Calculated properties

Co2RuInC [P4/mmm] / DFT (r2SCAN) / 3d-projected local density of states at the Fermi level per eV per cobalt atom: 0.53 / 4d-projected local density of states at the Fermi level per eV per ruthenium atom: 0.48 / 5s-projected local density of states at the Fermi level per eV per indium atom: 0.012 / 5p-projected local density of states at the Fermi level per eV per indium atom: 0.067 / 2p-projected local density of states at the Fermi level per eV per carbon atom: 0.13
TlAg2CuF8 [I-4] / DFT (r2SCAN) / local magnetic moment on Cu: 0.75 μB
TiMo2Al [F-43m] / DFT (r2SCAN) / Re(ε) at 633 nm: 3.5 / imaginary permittivity ε″ at 633 nm: 23
C10H11BrN3O3Re [P-1] / r2SCAN+rVV10 / formation enthalpy: -0.3 eV/atom